Simulation summary

Calculations on vanadium substituting for Bi in Bi$_{2}$Si$_{3}$O$_{9}$ (P6$_{3}$/m, #176) (substitution level 1/4) with r²SCAN yield a net spin moment of the cell of 1.999 μB and a largest spin moment on one atom of 1.877 μB.
Calculations on CoPdAs$_{6}$(1 0 0) surface (C2/m, #12) (8.4 Å thick film) with LDA yield a density of states within about 0.2 eV of the Fermi level of 0.265 states/eV per atom.